Simulation summary

BaZn2O3 (space group #36) / a search for other structures (HSE06, from learned potentials' guesses) / height above the crystal of the lowest other structure that a search finds: 10 meV per atom
Zr2B (space group #166) / a search for other structures (r2SCAN, from learned potentials' guesses) / height above the crystal of the lowest other structure that a search finds: 15 meV per atom